formula  symmetry  system  method  density of states within about 0.2 eV of the Fermi level [states/eV per atom]
NbGa  I41/amd  (101) face, slab thickness = 10.7 Å  DFT (PBEsol)  0.568
ZrNb3Al2C2  P3m1  (11-20) face, slab thickness = 6.3 Å  r2SCAN+rVV10  0.636
MoCu  P4/mmm  (110) surface, 7.2 Å film  optB86b-vdW  0.864
AgRu  R-3m  (11-20) face, slab thickness = 8.1 Å  DFT (PBEsol)  1.261
Ca2Au2Al  -  (100) film, about 15 Å thick (on the ordered crystal's own axes), with Ag for the outermost Au  r2SCAN meta-GGA  0.496
In5N2PAs2  R3m  -  HSE06 hybrid DFT  0.067
Ca3Pd2  P4/mbm  (101) face, slab thickness = 14.5 Å  DFT (PBEsol)  0.529
YNi2Ge  P63/mmc  (10-10) face, slab thickness = 7.0 Å  DFT (PBEsol)  0.759
BaAu  Pnma  -  r2SCAN meta-GGA  0.634
ordered Pt3Ge1.5Si0.5  Amm2  (010) face, slab thickness = 7.0 Å  r2SCAN+SOC  0.460
Pt3Ag2  R-3m  -  DFT (PBEsol)  0.841
LaNiAs2  P4/nmm  (100) face, slab thickness = 9.9 Å  HSE06 hybrid DFT  0.437